DFT results

Formula & Symmetry & Method & Remark & E$_{f}$ [eV atom⁻¹] & measured \\
\hline
tetragonal Cu1 Ni1 P1 & #129 & revTPSS & - & -0.26 & - \\
trigonal Au1 Ba2 Mg1 & #156 & rSCAN & - & -0.36 & - \\
trigonal Co2 Cu1 Ti3 & #164 & DFT-LDA & doubtful: it includes the strain energy of another functional's geometry & -0.27 & - \\
tetragonal B1 Cu1 Hg2 S4 & #82 & GGA-PBEsol & - & -0.29 & - \\
tetragonal Au1 Mg1 Se4 Zn2 & #121 & HSE06 hybrid DFT & - & -0.65 & - \\
Ca4SeTe3 & Cmmm & r2SCAN meta-GGA & - & -2.00 & - \\
orthorhombic Ni2 Pd7 & #69 & HSE06 hybrid DFT & - & -0.19 & - \\
monoclinic C1 Ti2 Zr1 & #12 & rev-vdW-DF2 & - & -0.51 & - \\
full-Heusler MnPd$_{2}$Sn & - & r2SCAN meta-GGA & - & -0.54 & - \\
orthorhombic B2 Ca1 Rh2 & #70 & AM05 & doubtful: it includes the strain energy of another functional's geometry & -0.58 & - \\
trigonal Ag2 Al3 & #164 & MACE-MPA-0 (machine-learned potential) & - & 0.03 & - \\
hexagonal Al3 Ni2 & #194 & DFT-LDA & - & -0.36 & Al3 Ni2 (hexagonal, P-3m1): formation enthalpy = -282.4 kJ/mol (298 K) \\
Pt2Pd2CoNi3 & C2/m & r2SCAN meta-GGA & - & -0.07 & - \\
rhombohedral S3 Se1 Sn8 Te4 & #166 & rev-vdW-DF2 & - & -0.43 & - \\
tetragonal Li2 O4 Rb1 V1 & #121 & BLYP & doubtful: it includes the strain energy of another functional's geometry & -2.38 & - \\
monoclinic K2 Lu4 Nb1 O12 Ta1 & #8 & SevenNet-l3i5 (machine-learned potential) & - & -3.07 & - \\
trigonal Ca1 S1 Se3 Zn3 & #156 & HSE06 hybrid DFT & doubtful: it includes the strain energy of another functional's geometry & -1.07 & - \\
RbNaSn2Cl6 & R3 & PET-MAD-S 1.6 (machine-learned potential) & - & -1.56 & - \\
orthorhombic Mo2 N1 Ta1 & #65 & r2SCAN meta-GGA & - & -0.30 & - \\
RbLiCl2 & P4/nmm & GGA-PBEsol & - & -1.92 & - \\
Mg2BeS3 & Cc & GGA-PBEsol & - & -1.28 & - \\
rhombohedral Ga2 In2 P3 Sb1 & #160 & GGA-PBEsol & - & -0.19 & - \\
orthorhombic N4 W1 Zr3 & #25 & PET-OMat-S (machine-learned potential) & - & -1.34 & - \\
rhombohedral As1 Cd1 Ga1 Se1 & #160 & HSE06 hybrid DFT & doubtful: it includes the strain energy of another functional's geometry & -0.57 & - \\